Calculated properties

Zn<sub>3</sub>Ca<sub>2</sub>SrBa<sub>6</sub> (space group Cmm2, No. 35) (+3% biaxial strain in the (001) plane) was studied in r2SCAN meta-GGA (remark: doubtful), where its energy relative to the unstrained cell equals 7.609 meV/atom.

BePb2SnTe4 (space group P2/m) was studied in r2SCAN meta-GGA, where its formation energy equals -0.20 eV/atom.

ordered Ta<sub>0.5</sub>Nb<sub>0.5</sub>Mo (space group F-43m, No. 216) was studied in HSEsol+SOC (remark: doubtful: it includes the strain energy of another functional's geometry), where its energy relative to the P4/mmm structure equals 83.46 meV/atom.

Within CHGNet 0.3.0 (machine-learned potential), PtFeO<sub>3</sub> (space group R-3, No. 148) (remark: not the ground state; without LO-TO splitting) is found to have a highest zone-center phonon of 711 cm-1.

Within MS-PBEl, TaNiAs (space group P63/mmc) is found to have a formation energy of -0.30 eV/atom.

Be<sub>7</sub>HgS<sub>5</sub>Se<sub>3</sub> (space group P3m1, No. 156) was studied in GAM, where its volume equals 17.5 Å³/atom.

ordered CaGa<sub>0.5</sub>Al<sub>0.5</sub> (space group R3m, No. 160) (on the lattice of Ba2GaAl) was studied in HISS, where its calculated band gap equals 0.00 eV.

Within GAM, Al<sub>3</sub>AgNi<sub>2</sub> (space group Cmmm, No. 65) (remark: without LO-TO splitting) is found to have a highest zone-center phonon of 358 cm-1.

Within GGA-PBEsol, ZnCd<sub>2</sub>BeS<sub>4</sub> (space group R3m, No. 160) (+2.4% uniaxial strain along [11-20], other dimensions held) is found to have an energy relative to the unstrained cell of 3.444 meV/atom and a uniaxial stress, positive in tension of 2.198 GPa.

Within GGA-PBEsol, ordered Mg<sub>0.5</sub>Zn<sub>0.5</sub>S<sub>0.75</sub>Se<sub>0.25</sub> (space group P3m1, No. 156) (-1% uniaxial strain along [11-20]) is found to have a volume of 21.6 Å³/atom.

LaAcCs<sub>2</sub>TeS<sub>3</sub> (space group Pm, No. 6) was studied in HSE06 hybrid DFT, where its calculated smallest direct gap equals 2.708 eV.

boron antimonide (BSb) (space group P4<sub>2</sub>/mnm, No. 136) was studied in HISS, where its lowest optical phonon at the zone centre (negative if imaginary) equals 40.72 cm⁻¹.